First-principles data

Calculations on PbFe2TeO6 [Cmc21] with r2SCAN+U yield an atomic volume of 13.4 Å^3/atom.